| Crystal | Space group | Case | Theory | Remark | Result |
|---|---|---|---|---|---|
| Co₃Si | Pm3̄m, No. 221 | - | r²SCAN | - | unit cell dimension a 3.517 angstrom; ρ_calc 7.820 g/cm^3; avg. NN distance rNN 2.487 angstrom; closest atom–atom distance 2.487 angstrom |
| WSTe | Imm2 | - | r2SCAN+D3(BJ) | - | unit cell dimension a 3.348 angstrom; unit cell dimension b 27.17 angstrom; c 5.733 angstrom; ρ_calc 8.750 g/cm^3; avg. NN distance rNN 2.503 angstrom; average interlayer spacing 6.792 angstrom |
| alpha-Ge₃N₄ | - | vanadium on the Ge site (site 2 of 2), 1 in 12 | r²SCAN | - | unit cell dimension a 8.245 angstrom; c 5.955 angstrom; mean distance between the dopant and its 4 nearest neighbours 1.858 angstrom; lattice volume change on a per-atom basis 0.835 % |
| In2Se | P63/mmc | - | r²SCAN | - | unit cell dimension a 4.178 angstrom; c 11.16 angstrom |
| LiBa₂PtO₆ | Fm3̄m, No. 225 | point defect Cu_Pt, 1 in 4 | r²SCAN | - | unit cell dimension a 8.067 angstrom; mean distance between the dopant and its 6 nearest neighbours 1.879 angstrom; lattice volume change on a per-atom basis -0.853 % |
| SrCaGe | F4̄3m, No. 216 | point defect Na_Ca, 1 in 8 | r²SCAN | - | unit cell dimension a 7.419 angstrom; mean distance between the dopant and its 4 nearest neighbours 3.287 angstrom; lattice volume change on a per-atom basis -0.144 % |
| Hf2CuGa2 | P4/mbm | - | r²SCAN | - | unit cell dimension a 6.367 angstrom; c 4.183 angstrom; ρ_calc 10.97 g/cm^3; avg. NN distance rNN 2.567 angstrom; closest atom–atom distance 2.464 angstrom |
| Ca₂MgAu₃Al₄ | P4̄m2, No. 115 | - | r²SCAN | - | unit cell dimension a 4.298 angstrom; c 11.12 angstrom |
| GaAlSb2 | Pca21 | Cd substituting for Ga, 1 in 8 | r²SCAN | - | unit cell dimension a 7.553 angstrom; unit cell dimension b 7.556 angstrom; c 7.547 angstrom; mean distance between the dopant and its 4 nearest neighbours 2.819 angstrom; lattice volume change on a per-atom basis 0.591 % |
| HfTi₂Se | - | (110) surface slab, about 10 Å thick (on the ordered crystal's own axes) | GGA-PBEsol | - | unit cell dimension a 5.183 angstrom; unit cell dimension b 7.921 angstrom; avg. NN distance rNN 2.564 angstrom; out-of-plane distance between the outermost atoms 8.690 angstrom |
| orthorhombic BaSiO₃ | - | point defect Ga_Si, 1 in 8 | HSE | - | unit cell dimension a 4.590 angstrom; unit cell dimension b 5.639 angstrom; c 12.62 angstrom; mean distance between the dopant and its 4 nearest neighbours 1.836 angstrom; lattice volume change on a per-atom basis 0.939 % |
| CaWO₄ | P2/c, No. 13 | - | r²SCAN | - | unit cell dimension a 5.162 angstrom; unit cell dimension b 5.718 angstrom; c 5.187 angstrom |
| WCrFeAl | F-43m | Ge substituting for Al, 1 in 8 | r²SCAN | doubtful: the cells may be in different spin or electronic states, so their differences needn't come from the stated change | unit cell dimension a 5.898 angstrom; mean distance between the dopant and its 8 nearest neighbours 2.565 angstrom; lattice volume change on a per-atom basis 0.359 % |
| K₂LaRuO₆ | Fm3̄m, No. 225 | - | r²SCAN | - | unit cell dimension a 8.488 angstrom |
| Hf₃ZrS₇Se | P3m1, No. 156 | - | r2SCAN+D3(BJ) | - | unit cell dimension a 3.655 angstrom; c 23.64 angstrom |
| Ba₂Nb₅O₉ | P4/mmm, No. 123 | point defect Pb_Nb (5-fold site), 1 in 10 | r²SCAN | - | unit cell dimension a 4.262 angstrom; c 12.42 angstrom; mean distance between the dopant and its 5 nearest neighbours 2.335 angstrom; lattice volume change on a per-atom basis 5.479 % |